{"compound": "SnGaBr5", "space_group": "Immm", "method": "HSE06", "computed band gap [eV]": 1.0}
{"compound": "GeCl₂Br₂", "space_group": "C2/c", "method": "r2SCAN+D3(BJ)", "computed band gap [eV]": 3.7}
{"compound": "BaTiO3", "space_group": "Amm2", "method": "DD-RSH-CAM", "computed band gap [eV]": 5.0, "measured": "BaTiO3 (perovskite, P4mm): band gap 3.22 eV"}
{"compound": "YMg₂La", "space_group": "Fm3̄m", "method": "HSE06", "computed band gap [eV]": 0.0}
{"compound": "Ga6InN2As5", "space_group": "Cm", "method": "LDA", "computed band gap [eV]": 0.0}
{"compound": "spinel Ni₂GeO₄", "system": "+3% uniaxial strain along [110]", "method": "HSE06", "computed band gap [eV]": 3.8}
{"compound": "VRuCoIn", "space_group": "P4mm", "method": "AM05", "computed band gap [eV]": 0.0}
{"compound": "Hf₄Ru₃Zn", "space_group": "P4/mmm", "method": "HSE03+SOC", "computed band gap [eV]": 0.0}
{"compound": "CaTa₇O₉", "space_group": "P4/mmm", "method": "HSE06", "computed band gap [eV]": 0.0}
{"compound": "Cd4Zn4Se7Te", "space_group": "Pmm2", "system": "+3% shear strain between [001] and [100]", "method": "HSE06", "computed band gap [eV]": 1.6}
{"compound": "Nb₂Ru₃Sn₂", "space_group": "R3m", "system": "+0.75% shear strain between [1-100] and [11-20]", "method": "PBEsol", "remark": "doubtful: the gap is so narrow that the bands may be crossed or inverted", "computed band gap [eV]": 0.0}
{"compound": "C₂₈H₂₂O₂S₄", "space_group": "P2₁/c", "system": "at 0.5 GPa", "method": "LDA", "computed band gap [eV]": 1.0}